Simulation summary

According to r2SCAN, V2IrC (R3m) (+1% uniaxial strain along [11-20]) (remark: without LO-TO splitting) has an ω_max(Γ) of 735 cm^-1.
At the HSE06 level, Cu3SbTe4 (P-43m) shows a computed VBM–CBM gap of 0.0 eV.
At the HISS level, lanthanum palladium copper germanide (La2PdCuGe2) (P-6m2, No. 187) shows a bulk elastic modulus of 87 GPa.
According to SevenNet-l3i5 (machine-learned potential), Cd2Sn2AsSb3 (C2, No. 5) (ε_[100] = -1.5%, uniaxial) has an average volume per atom of 34 Å3/atom.
According to PBEsol, Mg2Si2P3As (C2) has an average volume per atom of 21 Å3/atom.
According to PBEsol+DMFT, Nb4Rh (R-3m) has a computed VBM–CBM gap of 0.0 eV.
According to PBEsol, Na3Ag2F4Br (Cm, No. 8) has an average volume per atom of 16 Å3/atom.
At the PET-OMAD-S (machine-learned potential) level, titanium tungsten carbide (TiWC) (P31m, No. 157) shows a G_VRH of 128.0 GPa, a Hill Young's modulus EH of 327.5 GPa, a second-order elastic constant C11 of 410.7 GPa, a second-order elastic constant C12 of 164.7 GPa, a second-order elastic constant C13 of 165.1 GPa and a second-order elastic constant C33 of 409.7 GPa.
At the HSE06 level, yttrium indium sulfide (Y2InS) (R-3m, No. 166) shows a formation enthalpy of -1.4 eV/atom.
At the DD-r2SCANH level, CdBeSSe (Pmn21, No. 31) (+2.4% (001) biaxial strain) shows a computed lowest direct bandgap of 3.458 eV.
According to SCAN+rVV10, ordered MgTe0.25S0.75 (Cm, No. 8) has a formation enthalpy of -1.5 eV/atom.
At the HSE06 level, strontium indium oxide (Sr3InO) (Pm-3m, No. 221) (lattice parameters set to Ba3InO values) shows a computed VBM–CBM gap of 0.0 eV.
According to PET-OMat-S (machine-learned potential), intermetallic TaNbWMo (P4mm, No. 99) (remark: without LO-TO splitting) has an ω_max(Γ) of 248 cm^-1.
At the r2SCAN level, cadmium aluminum bismuth sulfide (CdAlBiS) (R3m, No. 160) (remark: without LO-TO splitting) shows an ω_max(Γ) of 407 cm^-1.
At the r2SCAN level, scandium indium gallium oxide (Sc2InGaO6) (P-3m1, No. 164) (under 3 GPa) shows an average volume per atom of 12 Å3/atom.
According to PBEsol, Ga2Al4N3As3 (Cm, No. 8) has a shortest N nearest-neighbour distance of 1.873 angstrom and a first-shell N bond distance (max.) of 2.152 angstrom.